Simulation summary

monoclinic ordered Sr₀.₅Ca₀.₅I₂ (space group P2/m, #10), isolated sheet, 1 layer by rev-vdW-DF2 => E_vac − E_VBM 6.88 eV
tetragonal ordered Ge₀.₅Si₀.₅O₂ (space group P4̄2₁m, #113) by LDA => computed minimum direct band gap 3.040 eV
monoclinic InVO4 (space group C2/m) by HISS => computed maximum gap around the Fermi energy 5.534 eV, computed energy gap between occupied and unoccupied states 5.534 eV
pyrochlore La₂O₇Sn₂, Cu_Sn, 1 in 8 by HSE06 => computed maximum gap around the Fermi energy 2.279 eV, computed energy gap between occupied and unoccupied states 1.284 eV, total spin magnetic moment of the cell 1 μ_B, maximum atom-resolved spin moment 0.528 μ_B; vs measured: undoped La2O7Sn2 (pyrochlore, Fd-3m): band gap 4.5 eV
hexagonal intermetallic Mg₃Y₃RhPd₂ (space group P6̄2m, #189) by PBEsol => average DOS within approximately ±0.2 eV of the Fermi level 0.713 states/eV per atom, isotropic shear modulus μ (Hill approximation) 26.24 GPa, Hill-averaged Young's modulus 71.00 GPa, elastic tensor component C11 111.1 GPa, elastic tensor component C12 61.53 GPa, elastic tensor component C13 69.47 GPa
Rh4Pt5Zn (space group P4/mmm), (101) surface, 5.4 Å film by MACE-MPA-0 (machine-learned potential) => γ_surf 1.78 J/m2
trigonal NaCaInF₆ (sodium calcium indium fluoride) (space group P3, #143) by SCAN0 => computed band-gap energy 7.93 eV
cubic intermetallic Ba₂ZnIn (space group Fm3̄m, #225), (110) surface plane, 8.7 Å film by HSE06 => average DOS within approximately ±0.2 eV of the Fermi level 0.800 states/eV per atom
monoclinic BaCoO₈SSe (space group Cm, #8) by TM => maximum atom-resolved spin moment 2.669 μ_B, median ħω of optical transitions 10.11 eV
alpha-Ti (space group P6₃/mmc, #194), Cu_Ti, 1 in 36 by r2SCAN => average DOS within approximately ±0.4 eV of the Fermi level 1.115 states/eV per atom
Y8BTe4Se3 (space group R-3m), S substituting for Te (site 1 of 2), 1 in 8 by PBEsol => substitution energy E_sub -0.14 eV
tetragonal CuGa₂MnRh₂Ti₂ (space group P4̄m2, #115), Mn_Ga (q = 0), 32-atom cell, from the pure elements by r2SCAN+rVV10 => E_form 1.12 eV
monoclinic Ru₂Si (ruthenium silicide) (space group C2/m, #12), (100) surface plane, 14.6 Å film by HSE06 => work function Φ 4.12 eV
tetragonal BaLaCuO₄ (barium lanthanum copper oxide) (space group I4mm, #107) by r2SCAN => cell length a 3.891 Å, c lattice constant 12.99 Å
tetragonal intermetallic LaTa₂Ru₃ (space group P4/mmm, #123) by PET-OMAD-S (machine-learned potential) => isotropic shear modulus μ (Hill approximation) 60.02 GPa, Hill-averaged Young's modulus 161.1 GPa, elastic tensor component C11 316.5 GPa, elastic tensor component C12 114.3 GPa, elastic tensor component C13 93.76 GPa, elastic tensor component C33 292.8 GPa
tetragonal CaZn₂GaSi (calcium zinc gallium silicide) (space group I4̄m2, #119), Pb_Ga, 1 in 5 by AM05 => average DOS within approximately ±0.4 eV of the Fermi level 0.271 states/eV per atom
WRuO4 (space group Cmmm) by r2SCAN => average DOS within approximately ±0.2 eV of the Fermi level 0.398 states/eV per atom
rhombohedral intermetallic Ta₃V₃Rh₂ (space group R32, #155), (101̄0) surface plane, 8.0 Å film by MACE-MPA-0 (machine-learned potential) => γ_surf 2.48 J/m2
orthorhombic intermetallic ZrTa₇Co₂Ni₂ (space group Cmm2, #35) by MACE-MPA-0 (machine-learned potential) => isotropic shear modulus μ (Hill approximation) 61.49 GPa, Hill-averaged Young's modulus 169.0 GPa, ω_max(Γ) of the simulation cell 250.7 cm^-1, ΔH_mix relative to Ta₄CoNi (Cmme) and Zr₄CoNi (Cmme) 17.47 meV/atom, Poisson's ratio (Voigt–Reuss–Hill average) 0.375, longitudinal sound speed in the polycrystalline material 4.718 km/s
tetragonal Hf₃Te₂ (hafnium telluride) (space group I4/mmm, #139), isolated sheet, 2 layers by LDA => average DOS within approximately ±0.2 eV of the Fermi level 0.510 states/eV per atom
tetragonal intermetallic CaMgPt₂Al (space group I4̄m2, #119), (100) surface plane, 8.2 Å film by HSE06 => work function Φ 3.69 eV
orthorhombic intermetallic Pd₃CuZn (space group Cmcm, #63), (001) surface plane, 8.1 Å film by GAM => average DOS within approximately ±0.2 eV of the Fermi level 0.345 states/eV per atom
monoclinic GeS₅Sc₆ (space group C2/m, #12), P_S (site 3 of 3), 1 in 20 by r2SCAN => average DOS within approximately ±0.4 eV of the Fermi level 0.430 states/eV per atom
triclinic P₄RuSi₄ (space group P1, #1), Te_P (site 4 of 4), 1 in 24 by PBEsol => substitution energy E_sub 2.31 eV
monoclinic intermetallic YNiAu (space group P2₁/c, #14) by PBEsol => bulk modulus K 119 GPa
monoclinic intermetallic Ru₈PtRh₃ (space group C2, #5), far pair by MACE-MPA-0 (machine-learned potential) => pair interaction energy (negative = attractive) 0.117 eV
tetragonal ordered Sc₀.₆₂₅Al₀.₃₇₅N (space group P4̄, #81), P_N (next to 2 Al and 2 Sc), 1 in 16 by MACE-MPA-0+D3(BJ) (machine-learned potential) => substitution energy E_sub 2.48 eV
tetragonal intermetallic Ni₂CuAl (space group I4/mmm, #139), Ga_Al, 1 in 8 by r2SCAN => average DOS within approximately ±0.4 eV of the Fermi level 0.375 states/eV per atom
orthorhombic Gd₂ZrO₅ (gadolinium zirconium oxide) (space group Cmcm, #63), (001) surface plane, 10.9 Å film by PBEsol => electron affinity 1.29 eV
InAl2P3 (space group R3), Pb substituting for Al (site 1 of 2), 1 in 16 by PBEsol (remark: doubtful) => total spin magnetic moment of the cell 0.248 μ_B, maximum atom-resolved spin moment 0.033 μ_B
monoclinic intermetallic Sr₂AuCu (space group P2₁/m, #11) by vdW-DF => formation energy per atom -0.60 eV per atom
tetragonal La₅TlSe₄ (lanthanum thallium selenide) (space group I4/m, #87) by BLYP (remark: doubtful: it includes the strain energy of another functional's geometry) => formation energy per atom -1.68 eV per atom